Computed values

Crystal, Symmetry, System, Functional, Remark, Result, lab value
AlGaIr₄Be₂, R3̄m, +0.8% biaxial strain in the (0001) plane, r²SCAN, -, "density of states within about 0.2 eV of the Fermi level 0.223 states/eV per atom; energy relative to the unstrained cell 2.079 meV/atom; mean in-plane stress, positive in tension 3.473 GPa", -
CuGaO2, P3m1, at 4 GPa, GGA-PBE, "doubtful: the average over energy may be far from the value at the Fermi level itself, and can even change the other way", density of states within about 0.2 eV of the Fermi level 0.414 states/eV per atom, -
K2WAgBr6, Fm-3m, -, LAK, -, density of states within about 0.2 eV of the Fermi level 1.237 states/eV per atom, -
SnCuBaSe₄, I4mm, -, GGA-PBEsol, -, density of states within about 0.2 eV of the Fermi level 0.593 states/eV per atom, -
CdCuGe2O6, R3, -, GGA-PBE, -, density of states within about 0.2 eV of the Fermi level 0.355 states/eV per atom; spin polarisation near the Fermi level -99.86 %; largest spin moment on one atom 0.601 μB, -
L12 FeNi₃, Pm3̄m, +0.5% uniaxial strain along [001], GGA-PBE, -, density of states within about 0.2 eV of the Fermi level 0.723 states/eV per atom; spin polarisation near the Fermi level -57.61 %; largest spin moment on one atom 2.817 μB, "unstrained Fe0.25Ni0.75 (Pm-3m): ordered moment 3.1 μB (single crystal, for Fe, 300 K, atomically ordered, neutron scattering)"
AlAg, P6₃/mmc, on the lattice of CoAl, WC, -, density of states within about 0.2 eV of the Fermi level 0.259 states/eV per atom, -
WSnSe4, P-6m2, -, DFT-LDA, -, density of states within about 0.2 eV of the Fermi level 0.330 states/eV per atom, -
SnGeSi, C2/m, +1% biaxial strain in the (001) plane, SCAN, -, density of states within about 0.2 eV of the Fermi level 0.056 states/eV per atom, -
InCuAg, Imma, -, GGA-PBE, -, density of states within about 0.2 eV of the Fermi level 0.288 states/eV per atom, -
AlGa₂NAs₂, P3m1, -1.5% biaxial strain in the (0001) plane, TPSS, -, density of states within about 0.2 eV of the Fermi level 0.102 states/eV per atom, -
AlHf, P6̄m2, +1% uniaxial strain along [1-100], MS2, -, density of states within about 0.2 eV of the Fermi level 1.067 states/eV per atom; mean Fermi velocity 3.780 10⁵ m/s, -
NbSiCSn, P3m1, -, GGA-PBE, -, density of states within about 0.2 eV of the Fermi level 0.735 states/eV per atom, -
Mn2FeNi, P4/mmm, +1.5% biaxial strain in the (100) plane, GGA-PBE, doubtful, "density of states within about 0.2 eV of the Fermi level 1.504 states/eV per atom; mean Fermi velocity 2.484 10⁵ m/s; energy relative to the unstrained cell 5.239 meV/atom; mean in-plane stress, positive in tension 5.342 GPa", -
GeSiCSn, Pmm2, at 10 GPa, rSCAN, -, density of states within about 0.2 eV of the Fermi level 0.224 states/eV per atom; mean Fermi velocity 9.237 10⁵ m/s, -
TlAgSe₂, P3m1, -, WC, "doubtful: the k-mesh, or the interpolation on it, may be too coarse", density of states within about 0.2 eV of the Fermi level 0.264 states/eV per atom; mean Fermi velocity 2.605 10⁵ m/s, -
Ag₂Ba₂CSe, P6̄m2, -, LAK, doubtful, density of states within about 0.2 eV of the Fermi level 0.046 states/eV per atom, -
PdIr₃, Pm3̄m, -, DFT-LDA, -, density of states within about 0.2 eV of the Fermi level 1.572 states/eV per atom; mean Fermi velocity 3.722 10⁵ m/s; shear modulus (Hill average) 158.7 GPa; Young's modulus (Hill average) 415.0 GPa; elastic constant C11 508.6 GPa; elastic constant C12 284.0 GPa, -
WTaS₄, -, 2D sheet, r²SCAN, -, density of states within about 0.2 eV of the Fermi level 0.371 states/eV per atom, -
Ni₂PdPtSi₄, Pm, -, r²SCAN, -, density of states within about 0.2 eV of the Fermi level 0.240 states/eV per atom, -
ZrSi3C2Ge2, Cmm2, at 5 GPa, GGA-PBEsol, -, density of states within about 0.2 eV of the Fermi level 0.234 states/eV per atom, -
Pd₂IrCo₂Si₅, P4mm, at 3 GPa, AM05, -, density of states within about 0.2 eV of the Fermi level 0.575 states/eV per atom, -
Ni2CuAl3, P4mm, "+2.4% uniaxial strain along [001], other dimensions held", PW91, -, "density of states within about 0.2 eV of the Fermi level 0.352 states/eV per atom; energy relative to the unstrained cell 4.260 meV/atom; uniaxial stress, positive in tension 4.360 GPa", -
Si₉C, Imm2, +2.25% shear strain between [001] and [010], GGA-PBEsol, -, density of states within about 0.2 eV of the Fermi level 0.041 states/eV per atom; energy relative to the unstrained cell 2.336 meV/atom; shear stress 1.880 GPa, -
NbZrPb₂O₆, P4/mmm, -, GGA-PBE, -, density of states within about 0.2 eV of the Fermi level 0.396 states/eV per atom, -
MoTiN₂, R3̄m, -, r²SCAN, -, density of states within about 0.2 eV of the Fermi level 0.527 states/eV per atom; mean Fermi velocity 5.291 10⁵ m/s, -
CrWCN, P3m1, -, GGA-PBE, -, density of states within about 0.2 eV of the Fermi level 0.522 states/eV per atom; mean Fermi velocity 3.493 10⁵ m/s, -
PdNi, P-6m2, -, AM05, -, density of states within about 0.2 eV of the Fermi level 1.923 states/eV per atom; mean Fermi velocity 2.199 10⁵ m/s; spin polarisation near the Fermi level -82.29 %; largest spin moment on one atom 0.869 μB, -
CdSbSnI, Pmmn, on the lattice of CdSbSnBr, GGA-PBEsol, -, density of states within about 0.2 eV of the Fermi level 0.378 states/eV per atom, -
CuAg₂Co, P2/m, +1.6% biaxial strain in the (010) plane, optB88-vdW, -, density of states within about 0.2 eV of the Fermi level 0.879 states/eV per atom; mean Fermi velocity 3.041 10⁵ m/s; spin polarisation near the Fermi level -65.66 %; largest spin moment on one atom 1.529 μB, -
hexagonal Pd2Ge, P-62m, +3% biaxial strain in the (0001) plane, GGA-PBE, -, "density of states within about 0.2 eV of the Fermi level 0.246 states/eV per atom; energy relative to the unstrained cell 5.455 meV/atom; mean in-plane stress, positive in tension 1.891 GPa", -
CuLi₄AsF₃, P6/mmm, -, GGA-PBEsol, -, density of states within about 0.2 eV of the Fermi level 0.442 states/eV per atom, -